Simulation summary

| Crystal | Symmetry | Functional | Remark | Result |
|---|---|---|---|---|
| BaGa2O4 | Ama2 | PBEsol+D3 | - | mh* (harmonic average over directions) 1.364 m₀ |
| LaAu2InO4 | P-3m1 | r2SCAN meta-GGA | doubtful | mh* (harmonic average over directions) 0.745 m₀ |
| Rb2TeBr5Cl | I4 | DFT (PBEsol) | - | mh* (harmonic average over directions) 1.346 m₀; maximum zone-centre vibrational frequency of the computational cell 242.4 1/cm; energy relative to the composition-weighted average of Rb2TeBr6 and Rb2TeCl6 in their I4/m forms 3.041 meV atom⁻¹ |
| InAl4P3As2 | Imm2 | DFT (PBEsol) | - | mh* (harmonic average over directions) 0.287 m₀; GH 40.26 GPa; modulus of elasticity (Hill average) 102.8 GPa; Hill-averaged Poisson ratio 0.277; empirically estimated Vickers hardness 6.079 GPa |